DFT results

When MnRu2Al (R-3m, No. 166) is calculated with rev-vdW-DF2, the total magnetic moment per atom is 0.00 μ_B/atom.
When Cd2HfO4 (C2/m, No. 12) (+2.25% biaxial strain in the (001) plane) is calculated with r2SCAN meta-GGA, the min. optical phonon freq. at Γ (imag. as negative) is 54.55 cm⁻¹.